LDA predicts that polar orthorhombic (Pca21) HfO$_{2}$ with Sr on 3.12% of the cation sites and compensating vacancies on 1.56% of the O sites ((001) film at 0% biaxial strain, one quasi-random Hf31SrO63 cell, single domain, axis 1 the long one and 3 along the polarization as counted from fluorite) (remark: not checked against measurements) has a piezoelectric tensor element e33 of -1.46 C m⁻², a piezoelectric tensor element e31 of -1.16 C m⁻², a piezoelectric tensor element e32 of -1.45 C m⁻², a piezoelectric tensor element e15 of -0.15 C m⁻² and a piezoelectric tensor element e24 of 0.63 C m⁻². HSE06 predicts that wurtzite AlN with Ca on 4.17% of the cation sites and O on 4.17% of the anion sites (stress-free, one quasi-random Al46Ca2N46O2 cell, single domain) (remark: not checked against measurements) has a piezoelectric tensor element e33 of 1.62 C m⁻², a piezoelectric tensor element e31 of -0.62 C m⁻², a piezoelectric tensor element e15 of -0.34 C m⁻² and an effective e$_{31}$ of a clamped film of -1.15 C m⁻². LDA predicts that wurtzite Al$_{0.67}$Sc$_{0.33}$N with 4.17% Ca and 4.17% Si on the cation sublattice (stress-free, one quasi-random Al28Sc16Si2Ca2N48 cell, single domain) (remark: not checked against measurements) has a piezoelectric tensor element e33 of 2.63 C m⁻², a piezoelectric tensor element e31 of -0.72 C m⁻², a piezoelectric tensor element e15 of -0.30 C m⁻² and an effective e$_{31}$ of a clamped film of -2.65 C m⁻². r2SCAN+rVV10 gives wurtzite AlN with 12.5% Ca and 12.5% Hf on the cation sublattice (stress-free, one quasi-random Al36Ca6Hf6N48 cell, single domain) (remark: not checked against measurements) a piezoelectric tensor element e33 of 1.94 C m⁻², a piezoelectric tensor element e31 of -0.66 C m⁻², a piezoelectric tensor element e15 of -0.29 C m⁻² and an effective e$_{31}$ of a clamped film of -1.60 C m⁻². HSE06 predicts that wurtzite ZnO with Y on 8.33% of the cation sites and compensating vacancies on 4.17% of the cation sites (stress-free, one quasi-random Zn42Y4O48 cell, single domain) (remark: not checked against measurements; functionals disagree widely) has a piezoelectric tensor element e33 of 0.06 C m⁻². LDA gives o-HfO$_{2}$:Si (Pca2₁, 12.5% of cations) with the dopants filling successive neighbouring cation planes stacked along [100] (stress-free, Hf28Si4O64 cell, single domain, axis 1 the long one and 3 along the polarization as counted from fluorite) (remark: not checked against measurements) a piezoelectric tensor element e33 of -1.36 C m⁻², a piezoelectric tensor element e31 of -0.95 C m⁻², a piezoelectric tensor element e32 of -1.27 C m⁻², a piezoelectric tensor element e15 of -0.11 C m⁻² and a piezoelectric tensor element e24 of 0.85 C m⁻². r2SCAN+rVV10 predicts that polar orthorhombic (Pca21) ZrO2 with Gd on 6.25% of the cation sites, Sc on 6.25% of the cation sites and compensating vacancies on 3.12% of the O sites (stress-free, one quasi-random Zr28Gd2Sc2O62 cell, single domain, axis 1 the long one and 3 along the polarization as counted from fluorite) (remark: not checked against measurements; a more distorted form of the stress-free polar phase is lower) has a piezoelectric tensor element e33 of -1.22 C m⁻², a piezoelectric tensor element e31 of -0.54 C m⁻², a piezoelectric tensor element e32 of -1.67 C m⁻², a piezoelectric tensor element e15 of -0.01 C m⁻² and a piezoelectric tensor element e24 of 0.75 C m⁻². r2SCAN+rVV10 predicts that polar orthorhombic (Pca21) ZrO2 with Y on 12.5% of the cation sites and compensating vacancies on 3.12% of the O sites ((111) film at 0% biaxial strain, one quasi-random Zr28Y4O62 cell, single domain, axis 1 the long one and 3 along the polarization as counted from fluorite) (remark: not checked against measurements; a more distorted form of the stress-free polar phase is lower) has a piezoelectric tensor element e33 of -0.92 C m⁻², a piezoelectric tensor element e31 of -0.22 C m⁻², a piezoelectric tensor element e32 of -1.20 C m⁻², a piezoelectric tensor element e15 of 0.04 C m⁻² and a piezoelectric tensor element e24 of 0.80 C m⁻². LDA predicts that polar orthorhombic (Pca21) ZrO2 with Sb on 6.25% of the cation sites and compensating vacancies on 1.56% of the O sites (stress-free, one quasi-random Zr30Sb2O63 cell, single domain, axis 1 the long one and 3 along the polarization as counted from fluorite) (remark: not checked against measurements) has a piezoelectric tensor element e33 of -1.56 C m⁻², a piezoelectric tensor element e31 of -1.18 C m⁻², a piezoelectric tensor element e32 of -1.61 C m⁻², a piezoelectric tensor element e15 of -0.20 C m⁻² and a piezoelectric tensor element e24 of 0.73 C m⁻². r2SCAN predicts that Hf$_{0.5}$Zr$_{0.5}$O$_{2}$:Si (Pca2₁, Si on 6.25% of cation sites) ((111) film at 0% biaxial strain, one quasi-random Hf15Zr15Si2O64 cell, single domain, axis 1 the long one and 3 along the polarization as counted from fluorite) (remark: not checked against measurements) has a piezoelectric tensor element e33 of -1.72 C m⁻², a piezoelectric tensor element e31 of -2.34 C m⁻², a piezoelectric tensor element e32 of -1.50 C m⁻², a piezoelectric tensor element e15 of -0.56 C m⁻² and a piezoelectric tensor element e24 of 0.66 C m⁻². r2SCAN+rVV10 predicts that ZrO$_{2}$ in space group Pca2₁ (No. 29) ((011) film at +2% biaxial strain, single domain, axis 1 the long one and 3 along the polarization as counted from fluorite) (remark: not checked against measurements) has a piezoelectric tensor element e33 of -1.86 C m⁻², a piezoelectric tensor element e31 of -2.90 C m⁻², a piezoelectric tensor element e32 of -2.34 C m⁻², a piezoelectric tensor element e15 of -0.52 C m⁻² and a piezoelectric tensor element e24 of 0.66 C m⁻². HSE06 gives polar orthorhombic (Pca21) Hf0.5Zr0.5O2 with Y on 12.5% of the cation sites and Nb on 12.5% of the cation sites (stress-free, one quasi-random Hf12Zr12Y4Nb4O64 cell, single domain, axis 1 the long one and 3 along the polarization as counted from fluorite) (remark: not checked against measurements) a piezoelectric tensor element e33 of -1.82 C m⁻², a piezoelectric tensor element e31 of -3.02 C m⁻², a piezoelectric tensor element e32 of -2.11 C m⁻², a piezoelectric tensor element e15 of -0.48 C m⁻² and a piezoelectric tensor element e24 of 0.65 C m⁻². LDA gives wz-Al$_{0.67}$Sc$_{0.33}$N with a cation-site Y concentration of 8.33% ((0001) film at +1% biaxial strain, one quasi-random Al28Sc16Y4N48 cell, single domain) (remark: not checked against measurements) a piezoelectric tensor element e33 of 3.36 C m⁻², a piezoelectric tensor element e31 of -0.85 C m⁻², a piezoelectric tensor element e15 of -0.22 C m⁻² and an effective e$_{31}$ of a clamped film of -3.89 C m⁻². LDA gives HfO$_{2}$:Ti (Pca2₁, Ti on 6.25% of cation sites) ((111) film at -2% biaxial strain, one quasi-random Hf30Ti2O64 cell, single domain, axis 1 the long one and 3 along the polarization as counted from fluorite) (remark: not checked against measurements) a piezoelectric tensor element e33 of -1.87 C m⁻², a piezoelectric tensor element e31 of -1.11 C m⁻², a piezoelectric tensor element e32 of -1.55 C m⁻², a piezoelectric tensor element e15 of -0.14 C m⁻² and a piezoelectric tensor element e24 of 0.80 C m⁻². r2SCAN predicts that wurtzite GaN with 16.7% Be and 16.7% Sn on the cation sublattice (stress-free, one quasi-random Ga32Be8Sn8N48 cell, single domain) (remark: not checked against measurements) has a piezoelectric tensor element e33 of 0.80 C m⁻², a piezoelectric tensor element e31 of -0.40 C m⁻², a piezoelectric tensor element e15 of -0.24 C m⁻² and an effective e$_{31}$ of a clamped film of -0.61 C m⁻². LDA gives wurtzite Al$_{0.75}$Sc$_{0.25}$N with Ca on 4.17% of the cation sites and O on 4.17% of the anion sites (stress-free, one quasi-random Al34Sc12Ca2N46O2 cell, single domain) (remark: not checked against measurements) a piezoelectric tensor element e33 of 2.51 C m⁻², a piezoelectric tensor element e31 of -0.78 C m⁻², a piezoelectric tensor element e15 of -0.32 C m⁻² and an effective e$_{31}$ of a clamped film of -2.33 C m⁻². r2SCAN+rVV10 gives wurtzite AlN with 16.7% Ca and 16.7% Ti on the cation sublattice (stress-free, one quasi-random Al32Ca8Ti8N48 cell, single domain) (remark: not checked against measurements) a piezoelectric tensor element e33 of 1.49 C m⁻², a piezoelectric tensor element e31 of -0.59 C m⁻², a piezoelectric tensor element e15 of -0.29 C m⁻² and an effective e$_{31}$ of a clamped film of -1.29 C m⁻². HSE06 gives wz-Al$_{0.83}$Sc$_{0.17}$N with a cation-site La concentration of 2.08% (stress-free, one quasi-random Al39Sc8LaN48 cell, single domain) (remark: not checked against measurements) a piezoelectric tensor element e33 of 1.96 C m⁻², a piezoelectric tensor element e31 of -0.65 C m⁻², a piezoelectric tensor element e15 of -0.35 C m⁻² and an effective e$_{31}$ of a clamped film of -1.53 C m⁻². r2SCAN+rVV10 gives wz-GaN with a cation-site La concentration of 33.3% ((0001) film at -1% biaxial strain, one quasi-random Ga32La16N48 cell, single domain) (remark: not checked against measurements) a piezoelectric tensor element e33 of 0.67 C m⁻², a piezoelectric tensor element e31 of -1.03 C m⁻², a piezoelectric tensor element e15 of -0.78 C m⁻² and an effective e$_{31}$ of a clamped film of -1.33 C m⁻². r2SCAN+rVV10 predicts that polar orthorhombic (Pca21) ZrO2 with uncompensated vacancies on 3.12% of the O sites ((111) film at +2% biaxial strain, Zr32O62 cell, single domain, axis 1 the long one and 3 along the polarization as counted from fluorite) (remark: not checked against measurements) has a piezoelectric tensor element e33 of -1.93 C m⁻², a piezoelectric tensor element e31 of -2.20 C m⁻², a piezoelectric tensor element e32 of -2.01 C m⁻², a piezoelectric tensor element e15 of -0.36 C m⁻² and a piezoelectric tensor element e24 of 0.73 C m⁻². LDA predicts that wurtzite AlN with B on 8.33% of the cation sites (stress-free, one quasi-random Al44B4N48 cell, single domain) (remark: not checked against measurements) has a piezoelectric tensor element e33 of 1.58 C m⁻², a piezoelectric tensor element e31 of -0.63 C m⁻², a piezoelectric tensor element e15 of -0.31 C m⁻² and an effective e$_{31}$ of a clamped film of -1.11 C m⁻². r2SCAN gives wurtzite AlN with Mg on 16.7% of the cation sites and Ti on 16.7% of the cation sites ((0001) film at +3% biaxial strain, one quasi-random Al32Mg8Ti8N48 cell, single domain) (remark: not checked against measurements; functionals disagree widely) a piezoelectric tensor element e33 of 2.97 C m⁻². LDA predicts that polar orthorhombic (Pca21) Hf$_{0.5}$Zr$_{0.5}$O$_{2}$ with Ga on 12.5% of the cation sites and compensating vacancies on 3.12% of the O sites ((001) film at +2% biaxial strain, one quasi-random Hf14Zr14Ga4O62 cell, single domain, axis 1 the long one and 3 along the polarization as counted from fluorite) (remark: not checked against measurements; the polar phase is strongly distorted) has a piezoelectric tensor element e33 of -1.73 C m⁻², a piezoelectric tensor element e31 of -1.59 C m⁻², a piezoelectric tensor element e32 of -1.56 C m⁻², a piezoelectric tensor element e15 of -0.18 C m⁻² and a piezoelectric tensor element e24 of 0.51 C m⁻². PBEsol gives wurtzite AlN with 16.7% Ca and 16.7% Zr on the cation sublattice ((0001) film at +2% biaxial strain, one quasi-random Al32Ca8Zr8N48 cell, single domain) (remark: not checked against measurements) a piezoelectric tensor element e33 of 2.46 C m⁻², a piezoelectric tensor element e31 of -0.58 C m⁻², a piezoelectric tensor element e15 of -0.20 C m⁻² and an effective e$_{31}$ of a clamped film of -2.20 C m⁻². r2SCAN predicts that wurtzite GaN doped with Sc (16.7% of all cation sites), with the dopants restricted to alternating c-planes (stress-free, Ga40Sc8N48 cell, single domain) (remark: not checked against measurements) has a piezoelectric tensor element e33 of 1.01 C m⁻², a piezoelectric tensor element e31 of -0.42 C m⁻², a piezoelectric tensor element e15 of -0.28 C m⁻² and an effective e$_{31}$ of a clamped film of -0.76 C m⁻². HSE06 gives wurtzite GaN with Ca on 16.7% of the cation sites and Ge on 16.7% of the cation sites (stress-free, one quasi-random Ga32Ca8Ge8N48 cell, single domain) (remark: not checked against measurements) a piezoelectric tensor element e33 of 0.77 C m⁻², a piezoelectric tensor element e31 of -0.43 C m⁻², a piezoelectric tensor element e15 of -0.29 C m⁻² and an effective e$_{31}$ of a clamped film of -0.70 C m⁻². r2SCAN gives wz-Zn$_{0.67}$Mg$_{0.33}$O with Ce and compensating vacancies on 2.08% and 2.08% of the cation lattice sites, respectively (stress-free, one quasi-random Zn30Mg16CeO48 cell, single domain) (remark: not checked against measurements) a piezoelectric tensor element e33 of 1.47 C m⁻², a piezoelectric tensor element e31 of -0.49 C m⁻², a piezoelectric tensor element e15 of -0.36 C m⁻² and an effective e$_{31}$ of a clamped film of -1.23 C m⁻². r2SCAN gives wurtzite AlN with Be on 12.5% of the cation sites and compensating vacancies on 4.17% of the N sites (stress-free, one quasi-random Al42Be6N46 cell, single domain) (remark: not checked against measurements) a piezoelectric tensor element e33 of 1.39 C m⁻², a piezoelectric tensor element e31 of -0.54 C m⁻², a piezoelectric tensor element e15 of -0.26 C m⁻² and an effective e$_{31}$ of a clamped film of -0.95 C m⁻². r2SCAN gives polar orthorhombic (Pca21) Hf0.5Zr0.5O2 with La on 3.12% of the cation sites, Sc on 3.12% of the cation sites and compensating vacancies on 1.56% of the O sites (stress-free, one quasi-random Hf15Zr15LaScO63 cell, single domain, axis 1 the long one and 3 along the polarization as counted from fluorite) (remark: not checked against measurements) a piezoelectric tensor element e33 of -1.36 C m⁻², a piezoelectric tensor element e31 of -1.70 C m⁻², a piezoelectric tensor element e32 of -1.73 C m⁻², a piezoelectric tensor element e15 of -0.29 C m⁻² and a piezoelectric tensor element e24 of 0.60 C m⁻². r2SCAN+rVV10 gives polar orthorhombic (Pca21) ZrO$_{2}$ with Ba on 3.12% of the cation sites and compensating vacancies on 1.56% of the O sites ((111) film at +3% biaxial strain, one quasi-random Zr31BaO63 cell, single domain, axis 1 the long one and 3 along the polarization as counted from fluorite) (remark: not checked against measurements) a piezoelectric tensor element e33 of -1.86 C m⁻², a piezoelectric tensor element e31 of -3.31 C m⁻², a piezoelectric tensor element e32 of -2.71 C m⁻², a piezoelectric tensor element e15 of -0.52 C m⁻² and a piezoelectric tensor element e24 of 0.62 C m⁻². r2SCAN predicts that wz-Al$_{0.67}$Sc$_{0.33}$N with a cation-site B concentration of 2.08% (stress-free, one quasi-random Al31Sc16BN48 cell, single domain) (remark: not checked against measurements) has a piezoelectric tensor element e33 of 2.59 C m⁻², a piezoelectric tensor element e31 of -0.72 C m⁻², a piezoelectric tensor element e15 of -0.23 C m⁻² and an effective e$_{31}$ of a clamped film of -2.33 C m⁻². r2SCAN+rVV10 predicts that polar orthorhombic (Pca21) ZrO$_{2}$ with La on 6.25% of the cation sites and compensating vacancies on 1.56% of the O sites ((001) film at -1% biaxial strain, one quasi-random Zr30La2O63 cell, single domain, axis 1 the long one and 3 along the polarization as counted from fluorite) (remark: not checked against measurements) has a piezoelectric tensor element e33 of -1.39 C m⁻², a piezoelectric tensor element e31 of -1.21 C m⁻², a piezoelectric tensor element e32 of -1.95 C m⁻², a piezoelectric tensor element e15 of -0.17 C m⁻² and a piezoelectric tensor element e24 of 0.75 C m⁻².